Mg2AlSbN4 [I-4] by r2SCAN+rVV10 => formation energy per atom -0.85 eV per atom
Bi<sub>3</sub>PbIn<sub>3</sub>Ni<sub>7</sub>Zr<sub>6</sub>Th [R3] by DFT (r2SCAN) => formation energy per atom -0.54 eV per atom